Simulation summary

Compound & System & Functional & Remark & Result \\
\hline
Mo(110) surface with a 1/2 ML (2×1) oxygen overlayer in threefold sites & O atom (in CHO2; bonded to C, and to 2 Mo of the surface) of reacted HCOOH (split into CHO2 (on Mo) and H (on O)), coverage 0.89 per nm² & r2SCAN+rVV10 & other products may be lower & O–C bond length 1.27 angstrom; d_min(O_ads–Mo_surf) 2.18 angstrom; largest O(adsorbate)–Mo(surface) bond distance 2.47 angstrom; z coordinate relative to the highest non-hydrogen atom of the slab without adsorbate 0.8 angstrom \\
H-transfer step from adsorbed CH2OH to the Ru(10-15) surface, CH2OH* → CHOH* + H* & - & harmonic transition-state theory on optB88-vdW//rev-vdW-DF2 & the same calculation in rev-vdW-DF2 missed its lab check on barriers & log10(kf/s⁻¹) at 200 °C 9.3; log10(kf/s⁻¹) at 300 °C 10.0; log10(kf/s⁻¹) at 400 °C 10.6; log₁₀(k_−1/s⁻¹), reverse step, per site with θ = 1 for each reacting adsorbate, T = 300 °C 7.5 \\